Formula & Symmetry & System & Theory & Remark & Isotropic ⁷⁵As hyperfine coupling a [MHz] & Axial ⁷⁵As hyperfine coupling b (A∥ = a + 2b) [MHz] \\
\hline
zinc-blende GaAs & F-43m & Mn on Ga's site, charge 0, spin 2, about C3v symmetry, nucleus: As with 4 Ga at 2.44 to 2.45 Å, 6.21 Å from the atom with the most spin, mean of 6 alike & HSE & the isotropic part lacks core polarization; in a test radical the isotropic part was over 25% off the all-electron value & 4.77 & 0.46 \\